* rhombohedral ordered Cs₀.₅Rb₀.₅Au in R3̄m: DFT (r2SCAN) (remark: with spin-orbit coupling) energy relative to competing phases 81 meV atom⁻¹
* trigonal TiCoNi₂Sb₄ in P3m1: r2SCAN+rVV10 atomic volume 18.4 Å3/atom